Cl segregated at the Σ3 (111)[1-10] symmetric tilt grain boundary in fcc Cu, A = 0.66 nm² per solute
functional: DFT-r2SCAN
remark: this method missed its lab check
segregation energy from a substitutional site in bulk Cu (negative if bound) (most stable site): 0.01 eV